We ran r²SCAN+D3(BJ) on SrYAgSTe₂ (Cmcm, orthorhombic) and found that its calculated direct band gap is 1.659 eV.
We ran DFT (r2SCAN) on a Sr-for-Cs substitution (Sr_Cs) in CsKPt₂O₄ (Pm, monoclinic) (site fraction 1/4) and found that its average DOS within approximately ±0.4 eV of the Fermi level is 0.500 states/eV per atom.
We ran DFT (PBEsol) on a Zr-for-Hf substitution (Zr_Hf) (14-fold site) in Hf₄O (Pm3̄m, cubic) (site fraction 1/32) and found that its substitution energy E_sub is -0.12 eV.
We ran hybrid DFT (HSE06) on the (11-20) surface of BiSF (P63mc) (8.1 Å film) and found that its calculated direct band gap is 2.880 eV.
When the HfCu₄Zn₄(100) surface (I4/mmm, tetragonal) (16.8 Å slab) is calculated with hybrid DFT (HSE06), the average DOS within approximately ±0.2 eV of the Fermi level is 0.269 states/eV per atom.
When the TiV₂Mo(110) surface (F4̄3m, cubic) (6.5 Å slab) is calculated with hybrid DFT (HSE06), the work function φ is 4.80 eV.
When SrCO₃ (P2₁/m, monoclinic) is calculated with DFT (r2SCAN), the CBM effective mass is 1.28 m₀.
We ran DFT (PBEsol) on the KAs₂(010) surface (C2/m, monoclinic) (10.9 Å slab) and found that its E_vac − E_CBM is 3.19 eV.